[r2SCAN + T-matrix and Boltzmann transport] α-Al2O3, V_Al, -3 charge state, 1 × 10²⁰ defects per cm³, excluding phonon scattering by free carriers (remark: this method missed its lab check on dopants that give free carriers; the defect's scattering is probably a little low; the change in the bonds probably reaches beyond the atoms calculated; a lower structure may have been missed; this charge state may not be the stable one): lattice thermal conductivity perpendicular to the c axis at 300 K = 29.5 W m-1 K-1, lattice thermal conductivity along the c axis at 300 K = 30.1 W m-1 K-1
[HSE06 (partly with r2SCAN force constants) + T-matrix and Boltzmann transport] zinc-blende InAs (F-43m), Sn on As's site, charge -1, no free-carrier scattering (remark: the same calculation in r2SCAN missed its lab check on dopants that give free carriers; the defect's scattering is probably a little low): κL at 300 K with 1 × 10¹⁷ defects/cm³ = 27.2 W m-1 K-1, lattice thermal conductivity κL (300 K, 1e18 defects/cm³) = 27.0 W m-1 K-1, 300 K lattice thermal conductivity at a defect density of 1E19 cm-3 = 25.5 W m-1 K-1, phonon thermal conductivity at 300 K and a defect density of 1 × 10²⁰ cm⁻³ = 19.3 W m-1 K-1, κL at 300 K with 1 × 10²¹ defects/cm³ = 10.7 W m-1 K-1
[PBEsol (partly with r2SCAN force constants) + T-matrix and Boltzmann transport] 4H-SiC, Er dopant on a C site, 4H polytype, quasi-cubic (k) C site, charge +3, Er relaxed off the site, like an interstitial beside a vacancy, no free-carrier scattering, 1e20 defects/cm³ (remark: the same calculation in r2SCAN missed its lab check on dopants that give free carriers; the defect's scattering is probably a little low; from a small supercell, whose images affect the defect strongly; sensitive to a small gap between the defect's levels): lattice thermal conductivity perpendicular to the c axis at 300 K = 84.0 W m-1 K-1, lattice thermal conductivity along the c axis at 300 K = 85.0 W m-1 K-1
[HSE06 (partly with r2SCAN force constants) + T-matrix and Boltzmann transport] cubic BAs (No. 216), Li_i defect, +1 charge state, excluding phonon scattering by free carriers (remark: the same calculation in r2SCAN missed its lab check on dopants that give free carriers): κL at 300 K with 1 × 10¹⁷ defects/cm³ = 1610 W m-1 K-1, lattice thermal conductivity κL (300 K, 1e18 defects/cm³) = 1510 W m-1 K-1, 300 K lattice thermal conductivity at a defect density of 1E19 cm-3 = 982 W m-1 K-1, phonon thermal conductivity at 300 K and a defect density of 1 × 10²⁰ cm⁻³ = 347 W m-1 K-1, κL at 300 K with 1 × 10²¹ defects/cm³ = 128 W m-1 K-1
[PBEsol (partly with r2SCAN force constants) + T-matrix and Boltzmann transport] diamond (C), Au_C defect, neutral defect with 3 unpaired electrons, concentration 1 × 10²⁰ cm⁻³ (remark: the same calculation in r2SCAN missed its lab check; leaves out scattering by the defect's spin or reorientation; from a small supercell, whose images affect the defect strongly): LTC at 300 K with a 20 nm boundary MFP = 64.1 W m-1 K-1, LTC at 300 K with a 100 nm boundary MFP = 175 W m-1 K-1, LTC at 300 K with a 1000 nm boundary MFP = 330 W m-1 K-1
[PBEsol (partly with r2SCAN force constants) + T-matrix and Boltzmann transport] BN (No. 216), Zn_i defect, +2 charge state, excluding phonon scattering by free carriers (remark: the same calculation in r2SCAN missed its lab check on dopants that give free carriers; the defect's scattering is probably a little low; rough, as it's largely extrapolated to long waves; from a small supercell, whose images affect the defect strongly): κL at 300 K with 1 × 10²¹ defects/cm³ = 76.7 W m-1 K-1
[PBEsol (partly with r2SCAN force constants) + T-matrix and Boltzmann transport] zinc blende AlAs (No. 216), C_Al defect, +1 charge state, 1 × 10²⁰ defects per cm³, excluding phonon scattering by free carriers (remark: the same calculation in r2SCAN missed its lab check on dopants that give free carriers; the defect's scattering is probably a little low): lattice thermal conductivity at 300 K with defect scattering from force-constant changes only = 39.9 W m-1 K-1
[r2SCAN + T-matrix and Boltzmann transport] cubic AlP, C_Al defect, +1 charge state, 1 × 10²⁰ defects per cm³, excluding phonon scattering by free carriers (remark: this method missed its lab check on dopants that give free carriers; the defect's scattering is probably a little low): lattice thermal conductivity at 300 K with defect scattering from force-constant changes only = 66.6 W m-1 K-1
[PBEsol (partly with r2SCAN force constants) + T-matrix and Boltzmann transport] wurtzite ZnO (P63mc), interstitial Li, charge +1, no free-carrier scattering, 1e20 defects/cm³ (remark: the same calculation in r2SCAN missed its lab check on dopants that give free carriers; the defect's scattering is probably a little low): lattice thermal conductivity perpendicular to the c axis at 300 K = 34.8 W m-1 K-1, lattice thermal conductivity along the c axis at 300 K = 38.8 W m-1 K-1
[HSE06 (partly with r2SCAN force constants) + T-matrix and Boltzmann transport] β-Si3N4, Ta_Si defect, charge state +1, free-carrier scattering neglected, directionally averaged (remark: the same calculation in r2SCAN missed its lab check on dopants that give free carriers; the defect's scattering is probably a little low; rough, as it's largely extrapolated to long waves; this method makes the pure crystal's conductivity far too high): κL at 300 K with 1 × 10²¹ defects/cm³ = 17.6 W m-1 K-1
[HSE06 (partly with r2SCAN force constants) + T-matrix and Boltzmann transport] ZnInGaO4 (No. 160), Nb_Ga defect, ordered approximant, 1e20 defects/cc, each with charge +2, excl. free-carrier scattering, directional avg. (remark: the same calculation in r2SCAN missed its lab check on dopants that give free carriers; the defect's scattering is probably a little low; the real, disordered material conducts heat much less well): LTC at 300 K with a 20 nm boundary MFP = 5.24 W m-1 K-1, LTC at 300 K with a 100 nm boundary MFP = 9.31 W m-1 K-1, LTC at 300 K with a 1000 nm boundary MFP = 15.9 W m-1 K-1
[HSE06 (partly with r2SCAN force constants) + T-matrix and Boltzmann transport] bixbyite In2O3, W_In defect, In position of site symmetry C2, defect charge +3, defect density 1E20/cm³, electron-phonon scattering not included (remark: the same calculation in r2SCAN missed its lab check on dopants that give free carriers; the defect's scattering is probably a little low): LTC at 300 K with a 20 nm boundary MFP = 3.13 W m-1 K-1, LTC at 300 K with a 100 nm boundary MFP = 4.83 W m-1 K-1, LTC at 300 K with a 1000 nm boundary MFP = 7.91 W m-1 K-1
[PBEsol (partly with r2SCAN force constants) + T-matrix and Boltzmann transport] rutile SnO2, V_O, isotropic average, with 1e20 neutral defects per cm³ (remark: the same calculation in r2SCAN missed its lab check; a lower structure may have been missed; this charge state may not be the stable one): LTC at 300 K with a 20 nm boundary MFP = 8.85 W m-1 K-1, LTC at 300 K with a 100 nm boundary MFP = 13.7 W m-1 K-1, LTC at 300 K with a 1000 nm boundary MFP = 17.9 W m-1 K-1
[HSE06 (partly with r2SCAN force constants) + T-matrix and Boltzmann transport] zinc-blende InP (F-43m), C on In's site, neutral, 1 unpaired electron, C relaxed off the site (remark: the same calculation in r2SCAN missed its lab check; leaves out scattering by the defect's spin or reorientation): κL at 300 K with 1 × 10¹⁷ defects/cm³ = 71.3 W m-1 K-1, lattice thermal conductivity κL (300 K, 1e18 defects/cm³) = 68.2 W m-1 K-1, 300 K lattice thermal conductivity at a defect density of 1E19 cm-3 = 51.1 W m-1 K-1, phonon thermal conductivity at 300 K and a defect density of 1 × 10²⁰ cm⁻³ = 23.4 W m-1 K-1, κL at 300 K with 1 × 10²¹ defects/cm³ = 9.48 W m-1 K-1
[PBEsol (partly with r2SCAN force constants) + T-matrix and Boltzmann transport] zinc blende GeSi, Zr_Si defect, ordered approximant, 1e20 defects/cc, charge state 0, Zr in its relaxed off-site position (remark: the same calculation in r2SCAN missed its lab check; from a small supercell, whose images affect the defect strongly; the real, disordered material conducts heat much less well): LTC at 300 K with the defect modelled solely by its mass difference ΔM = 66.4 W m-1 K-1, lattice thermal conductivity at 300 K with defect scattering from force-constant changes only = 36.4 W m-1 K-1
[HSE06 (partly with r2SCAN force constants) + T-matrix and Boltzmann transport] diamond-cubic Ge (Fd-3m), interstitial Si, neutral, 1e20 defects/cm³ (remark: the same calculation in r2SCAN missed its lab check; from a small supercell, whose images affect the defect strongly): phonon thermal conductivity at 300 K including only the defect's force-constant perturbation and not its mass = 37.8 W m-1 K-1
[r2SCAN + T-matrix and Boltzmann transport] β-Ga2O3 (No. 12), Se_O defect, 3-coordinated O site shared by two Ga octahedra, 1×10²⁰ uncharged defects per cm³, orientational average (remark: this method missed its lab check): LTC at 300 K with the defect modelled solely by its mass difference ΔM = 17.4 W m-1 K-1, lattice thermal conductivity at 300 K with defect scattering from force-constant changes only = 16.8 W m-1 K-1
[PBEsol (partly with r2SCAN force constants) + T-matrix and Boltzmann transport] zinc blende GaP (No. 216), Ti_Ga defect, +1 charge state, 1 × 10²⁰ defects per cm³, excluding phonon scattering by free carriers (remark: the same calculation in r2SCAN missed its lab check on dopants that give free carriers; the defect's scattering is probably a little low; from a small supercell, whose images affect the defect strongly): LTC at 300 K with a 20 nm boundary MFP = 6.45 W m-1 K-1, LTC at 300 K with a 100 nm boundary MFP = 13.6 W m-1 K-1, LTC at 300 K with a 1000 nm boundary MFP = 25.3 W m-1 K-1
[PBEsol (partly with r2SCAN force constants) + T-matrix and Boltzmann transport] wurtzite BeO, In_Be defect, q = -1, defect density 1×10²⁰ cm⁻³, without phonon-carrier scattering, orientational average (remark: the same calculation in r2SCAN missed its lab check on dopants that give free carriers; the defect's scattering is probably a little low; from a small supercell, whose images affect the defect strongly): LTC at 300 K with a 20 nm boundary MFP = 36.7 W m-1 K-1, LTC at 300 K with a 100 nm boundary MFP = 66.1 W m-1 K-1, LTC at 300 K with a 1000 nm boundary MFP = 89.2 W m-1 K-1
[PBEsol (partly with r2SCAN force constants) + T-matrix and Boltzmann transport] w-AlN, P_i defect, -1 charge state, 1 × 10²⁰ defects per cm³, excluding phonon scattering by free carriers (remark: the same calculation in r2SCAN missed its lab check on dopants that give free carriers; the defect's scattering is probably a little low): lattice thermal conductivity perpendicular to the c axis at 300 K = 79.2 W m-1 K-1, lattice thermal conductivity along the c axis at 300 K = 85.1 W m-1 K-1
[PBEsol (partly with r2SCAN force constants) + T-matrix and Boltzmann transport] wurtzite GaN (P63mc), Ir on Ga's site, charge +2, no free-carrier scattering, 1e20 defects/cm³, averaged over directions (remark: the same calculation in r2SCAN missed its lab check on dopants that give free carriers; from a small supercell, whose images affect the defect strongly): LTC at 300 K with the defect modelled solely by its mass difference ΔM = 106 W m-1 K-1
[PBEsol (partly with r2SCAN force constants) + T-matrix and Boltzmann transport] zinc blende GaAs (No. 216), Er_Ga defect, uncharged defects, concentration 1×10^20 cm^-3 (remark: the same calculation in r2SCAN missed its lab check; from a small supercell, whose images affect the defect strongly): LTC at 300 K with a 20 nm boundary MFP = 4.64 W m-1 K-1, LTC at 300 K with a 100 nm boundary MFP = 8.10 W m-1 K-1, LTC at 300 K with a 1000 nm boundary MFP = 12.0 W m-1 K-1
[HSE06 (partly with r2SCAN force constants) + T-matrix and Boltzmann transport] MgO (No. 225), Pt_Mg defect, +2 charge state, 1 × 10²⁰ defects per cm³, excluding phonon scattering by free carriers (remark: the same calculation in r2SCAN missed its lab check on dopants that give free carriers; the defect's scattering is probably a little low): lattice thermal conductivity at 300 K with defect scattering from force-constant changes only = 48.5 W m-1 K-1
[HSE06 (partly with r2SCAN force constants) + T-matrix and Boltzmann transport] baddeleyite (ZrO2), Zn_Zr defect, q = -2, defect density 1×10²⁰ cm⁻³, without phonon-carrier scattering, orientational average (remark: the same calculation in r2SCAN missed its lab check on dopants that give free carriers; the host's anharmonic force constants fit less well than usual): LTC at 300 K with the defect modelled solely by its mass difference ΔM = 11.0 W m-1 K-1
[r2SCAN + T-matrix and Boltzmann transport] zinc blende ZnSe (No. 216), Mg_Zn defect, uncharged defects, concentration 1×10^20 cm^-3 (remark: this method missed its lab check): LTC at 300 K with the defect modelled solely by its mass difference ΔM = 16.9 W m-1 K-1, lattice thermal conductivity at 300 K with defect scattering from force-constant changes only = 17.3 W m-1 K-1
[r2SCAN + T-matrix and Boltzmann transport] diamond cubic Si (Fd-3m), Er on Si's site, charge +1, Er relaxed off the site, no free-carrier scattering (remark: this method missed its lab check on dopants that give free carriers; rough, as it's largely extrapolated to long waves; rough, as its electronic state depends on the k-points; sensitive to a small gap between the defect's levels): κL at 300 K with 1 × 10²¹ defects/cm³ = 12.5 W m-1 K-1